With r²SCAN, we obtain for hexagonal AlPdY [P-62m, No. 189] a resistivity at 300 K (a) of 51 μΩ cm and a resistivity at 300 K (c) of 20 μΩ cm.